Simulation summary

ScAl7N8 in Cm, Ba on Al's site, an ordered alloy, on the 2a site with 4 N neighbours at a mean 1.91 Å, with the pure elements as reservoirs
functional: HSE
remark: a lower state may be missing; not checked against measurements
defect formation energy at the valence band maximum (q = -1): 8.23 eV

gas-phase addition of BCl₃ to Ta((CH₃)₃CN)(N(CH₃)₂)3 giving Ta(BCl₂NC(CH₃)₃)(N(CH₃)₂)3Cl
functional: PW6B95-D3(BJ)//ωB97X-D3(BJ)
remark: not checked against measurements; a lower saddle may exist
ΔHTS (298 K, singlet, step 1 of 2, vs. separated reactants): -9.3 kJ mol⁻¹

layered hexagonal AlN with its layers held flat and P on 2.08% of the anion sites, supercell of Al₄₈PN₄₇, σij = 0 for all components
functional: HSE06 on r2SCAN+rVV10 geometries
remark: not checked against measurements
energy referenced to the wurtzite polymorph: 242.5 meV per formula unit

ZnO(0001) (wurtzite, hydroxylated, 5.6 bridging OH/nm²), I atom (bonded to Zn of the surface; accepting an H bond from O; one of 2 alike) of reacted SiH2I2 (split into SiH2 (on O) and 2 × I (on Zn)), coverage = 0.92/nm2
functional: r2SCAN ΔSCF on r2SCAN+rVV10 geometries
remark: its lab check passed, but had no case like this; the slab has an unscreened polarization field; the slab's own field lowers the top's lines by roughly 0.2 eV against the substrate's; other products may be lower
I 3d5/2 core-level binding energy (CLBE, from the surface's pre-adsorption vacuum level, aligned to one measured peak): 622.51 eV

O interstitial near the amorphous Al₂O₃/bixbyite In₂O₃(001) interface, 2.7 Å into the amorphous Al2O3 from interface 2, bonded to 1 Al + 1 In + 1 O at charge +2, bonded to 3 Al at charge -2
functional: HSE
remark: one site in one model; one charge is only metastable; the defect moves or rebonds away from this site; not converged with the cell's size; its depth differs with its charge; this method missed its lab check
ε(0/-2) − E_VBM of bixbyite In₂O₃: 2.75 eV
transition level below conduction band of bixbyite In2O3 (0/-2): -0.15 eV
thermodynamic transition level ε(0/-2) relative to the valence band maximum of amorphous Al₂O₃: 2.40 eV
EC − Et (0/-2, a-Al₂O₃): 3.04 eV
ε(-1/-2) − E_VBM of bixbyite In₂O₃: 2.64 eV
transition level below conduction band of bixbyite In2O3 (-1/-2): -0.04 eV

monoclinic ZrO2 in P21/c, N on O's site next to Sr on Zr's site, in its lowest form at each charge
functional: r²SCAN
remark: not checked against measurements
lowest eigenvalue of the elastic dipole tensor in charge state +3, with the Fermi level at the VBM (positive for lattice expansion): 10.2 eV
middle principal elastic dipole moment at charge +3, Fermi level at VBM (sign convention: positive expands the crystal): 20.3 eV
largest eigenvalue of the defect force-dipole tensor at charge +3, with the Fermi level at the valence band edge (positive when the defect expands the lattice): 23.3 eV

amorphous In-Zn oxide (In:Zn = 1:1), Zn atom (with a share of the trapped electrons; neighbours O at 1.86, 1.99 and 2.01 Å; nearest metal In at 2.66 Å; 5.62 Å from the defect) at interstitial H (charge -1; as a hydroxyl; nearest metals In at 2.5 Å, In at 2.7 Å, In at 2.8 Å, In at 2.8 Å and In at 3.1 Å)
functional: r2SCAN ΔSCF
remark: not checked against measurements; a learned potential made the glass; it may ionize in a larger cell; metals trap two of the electrons, and in HSE06 such forms are almost never as stable as charge +1; without the cell's charged background, about 0.2 eV higher per unit of positive charge
ΔEB(Zn 2p) with respect to the pristine-film Zn average: -0.31 eV

hafnium silicate in I4₁/amd, nearest-neighbor F_O–B_Si pair, charge +1, spin 1/2, about Cs symmetry, nucleus: O with 1 B at 1.35 Å and 2 Hf at 2.19 to 2.31 Å, 2.41 Å from the atom with the most spin, mean of 2 alike
functional: r2SCAN on HSE06 geometries
¹⁷O quadrupole coupling constant: -2.82 MHz
integrated spin magnetization in the atom's Voronoi volume: 0.096 electrons